Calculated properties

According to PBEsol on HSE06 geometries, sulfur replacing oxygen complexed with fluorine at an interstitial site in monoclinic HfO2 in #14 (q = 0, S = 1/2, 3-fold coordinated O site with a mean Hf–O distance of 2.08 Å, approximate C1 symmetry) (remark: this charge is never the stable one) has a net spin on all the F atoms of 0.02 electrons, a net spin on all the Hf atoms of 0.06 electrons, a net spin on all the O atoms of 0.46 electrons and a net spin on all the S atoms of 0.47 electrons.

At the r²SCAN on HSE06 geometries level, fluorine replacing oxygen complexed with lanthanum replacing hafnium in ordered Hf0.5Zr0.5O2 in #7 (spin-1/2 center of approximate C1 symmetry in the +1 charge state, on the O site bonded to 1 Hf and 2 Zr (mean bond length 2.11 Å), polar o-phase, Hf and Zr ordered on alternate (001) planes) (remark: a lower, rearranged state exists) shows a net spin on all the F atoms of 0.00 electrons, a net spin on all the Hf atoms of -0.02 electrons, a net spin on all the La atoms of 0.03 electrons, a net spin on all the O atoms of 0.99 electrons and a net spin on all the Zr atoms of -0.01 electrons.